First-principles data

With DFT-r2SCAN, we obtain for La2 Mg1 Se6 Si1 (R-3, no. 148) a V/N of 24.5 A^3/atom.
Calculations on ordered HgS0.375Se0.5Te0.125 (P4/mmm, no. 123) with DFT-r2SCAN yield a V/N of 23.6 A^3/atom.
Calculations on Bi1 P1 Sb2 Sc4 (P-3m1, no. 164) with MACE-MPA-0 (machine-learned potential) yield a V/N of 24.2 A^3/atom.
With rev-vdW-DF2, we obtain for Ta8SeS3 (I4mm) (at 6 GPa) a V/N of 16.6 A^3/atom.